[PBEsol] HfCrSi (Pnma), (010) surface, 6.8 Å film: calculated VBM–CBM gap = 0.00 eV